First-principles data

Task: estimate the rSCAN result for gold palladium antimonide (AuPdSb) (F4̄3m).
Answer: volume 21.5 Å³ per atom

Q: What does r2SCAN give for GaLiSSe (I2₁2₁2₁) (+1.5% (001) biaxial strain, out-of-plane dimension fixed)?
A: The theoretical band gap is 3.04 eV.

Q: What does PBEsol give for potassium gold fluoride (K₂AuF) (R3̄m)?
A: The hole mass (harmonic mean over directions) is 1.597 m_e, the shear modulus (Hill average) is 8.85 GPa, the Young's modulus (Hill average) is 23.19 GPa, the elastic constant C11 is 26.75 GPa and the elastic constant C12 is 12.76 GPa.

Q: What does HSE06 give for PtZn₂In intermetallic (I4̄m2) (at the lattice parameters of PtAu₂In)?
A: The density of states within about 0.2 eV of the Fermi level is 0.197 states/eV per atom and the mean Fermi velocity is 11.60 10⁵ m/s.

Task: estimate the PET-OMat-S (machine-learned potential) result for CrNiSe2 (P-31m) (remark: not the ground state).
Answer: bulk modulus 85 GPa

Task: estimate the LDA result for ordered HfSi₀.₇₅Ge₀.₂₅ (Pm) (at the lattice parameters of Pt₄Si₃Ge).
Answer: density of states within about 0.2 eV of the Fermi level 0.290 states/eV per atom

Task: estimate the rSCAN result for Nb₂TaMo intermetallic (Fm3̄m).
Answer: volume 17.2 Å³ per atom

Task: estimate the r2SCAN result for iron gallium germanide (Fe₂Ga₂Ge) (C2/m) (remark: not the ground state).
Answer: volume 14.8 Å³ per atom

Task: estimate the PBEsol+D3 result for O₄RbSe (P1̄) (at the lattice parameters of KSeO₄).
Answer: theoretical smallest direct gap 3.444 eV

Task: estimate the r2SCAN result for magnesium orthogermanate (I4̄2d).
Answer: static permittivity 8.5

Task: estimate the PBEsol result for ordered ZnS₀.₂Se₀.₈ (R3m) (biaxial ε_∥ = -1.2%, (112̄0) plane) (remark: doubtful).
Answer: static permittivity 9.9

Task: estimate the MACE-MPA-0 (machine-learned potential) result for Y₂Pt₃Zn intermetallic (R3̄m).
Answer: elastic constant C44 29.65 GPa, Poisson's ratio (Hill average) 0.341, longitudinal speed of sound in a polycrystal 3.978 km/s, transverse speed of sound in a polycrystal 1.953 km/s and elastic Debye temperature 245.7 K

Q: What does PBEsol give for MgY₂Co₂ intermetallic (Immm) (at 1.5 GPa) (remark: without LO-TO splitting)?
A: The top optical phonon is 287 cm⁻¹.

Q: What does PBEsol give for Al2AsSb (R-3m)?
A: The density of states within about 0.2 eV of the Fermi level is 0.376 states/eV per atom, the mean Fermi velocity is 8.511 10⁵ m/s, the shear modulus (Hill average) is 35.70 GPa, the Young's modulus (Hill average) is 92.80 GPa, the elastic constant C11 is 122.4 GPa and the elastic constant C12 is 53.08 GPa.

Task: estimate the PBEsol result for SrScAl₂ intermetallic (Amm2).
Answer: Poisson's ratio (Hill average) 0.216, longitudinal speed of sound in a polycrystal 5.106 km/s, transverse speed of sound in a polycrystal 3.075 km/s and elastic Debye temperature 347.9 K

Task: estimate the PBEsol result for CCa₂F₂N₂ (P3̄m1).
Answer: shear modulus (Hill average) 20.99 GPa, Young's modulus (Hill average) 57.89 GPa, elastic constant C11 115.4 GPa, elastic constant C12 48.82 GPa and elastic constant C13 61.84 GPa

Q: What does HSE06 give for TiPd₄ intermetallic (I4/m) (remark: doubtful: it includes the strain energy of another functional's geometry)?
A: The energy of formation is -0.59 eV per atom.

Q: What does MACE-MPA-0 (machine-learned potential) give for calcium scandium titanium oxide (CaSc₂TiO₆) (R3)?
A: The elastic constant C44 is 64.47 GPa, the Poisson's ratio (Hill average) is 0.298, the longitudinal speed of sound in a polycrystal is 7.976 km/s, the transverse speed of sound in a polycrystal is 4.275 km/s and the elastic Debye temperature is 618.1 K.

Task: estimate the PBEsol result for BiCdK₃MgO₆ (C2) (at the lattice parameters of K₃MgCoBiO₆).
Answer: theoretical band gap 1.56 eV

Q: What does GLLB-SC give for B3As2Sb (P3m1) (-0.75% biaxial strain in the (10-10) plane)?
A: The theoretical band gap is 0.98 eV.

Q: What does PBEsol give for β-molybdenum monoboride (biaxial ε_∥ = -0.8%, (001) plane) (remark: without LO-TO splitting)?
A: The top optical phonon is 693 cm⁻¹.

Q: What does TPSS give for Ag3Cu (P4/mmm)?
A: The volume is 15.7 Å³ per atom.

Task: estimate the PBEsol result for LaO₃Sb (R3m).
Answer: bulk modulus 51 GPa

Q: What does PET-OMAD-S+D3(BJ) (machine-learned potential) give for In4GaAlP6 (P3m1)?
A: The volume is 23.0 Å³ per atom.